Calculated properties

When tetragonal (P42/nmc) ZrO2 with Si on 6.25% of the cation sites (clamped to the polar phase's (001) plane at +2% biaxial strain, in its own lowest orientation, one quasi-random Zr30Si2O64 cell) is calculated with DFT-LDA (remark: the same calculation in r2SCAN+rVV10 missed its lab check; the tetragonal cell is distorted, and is tetragonal only on average), the energy relative to the monoclinic film is 25.7 meV per formula unit.
When Si-doped t-Hf0.5Zr0.5O2 (P42/nmc, 6.25% Si on cation sites) (in-plane cell vectors of the polar phase's (001) plane scaled by 0% biaxial strain, own orientation of lowest energy, one special quasi-random Hf15Zr15Si2O64 cell) is calculated with DFT (PBEsol) (remark: the same calculation in r2SCAN+rVV10 missed its lab check; the monoclinic phase is strongly distorted; the tetragonal cell is distorted, and is tetragonal only on average), the energy relative to the monoclinic film is 9.7 meV per formula unit.